Computed values

A Zn atom (neighbours O at 1.95, 2.05 and 2.15 Å; H at 1.56 Å; nearest metal Ga at 3.05 Å; 1.56 Å from the defect) at an O vacancy holding two H (charge 0; as two H on metals; the missing O was bonded to 2 Ga and 2 Zn; nearest metals Ga at 1.9 Å, Zn at 2.3 Å, Zn at 2.7 Å, Zn at 3.0 Å and Ga at 3.0 Å) in non-crystalline Ga-Zn oxide of metal composition Ga:Zn = 1:1 was studied in r2SCAN (remark: such values missed their lab check; a learned potential made the glass), where its ⁶⁷Zn quadrupolar coupling constant C_Q equals 30.6 MHz and its electric field gradient asymmetry parameter equals 0.77.
an isolated ZnO(0001) slab of 2 cation planes built from the P6_3mc wurtzite phase (2×2 cell, with 1 × (O²⁻ added on the positive face and O²⁻ taken off on the negative face) per 36 Å² cell, faces named by its polarization as cut) was studied in r²SCAN+rVV10 (remark: not checked against measurements; the film left that phase as it relaxed, and what it became depends on the search; the phase may yet survive in DFT), where its ⟨q_Bader⟩ of cations in cation layer 1 (numbered from the surface that P points to) equals 1.26 e and its ⟨q_Bader⟩ of cations in cation layer 2 (numbered from the surface that P points to) equals 1.26 e.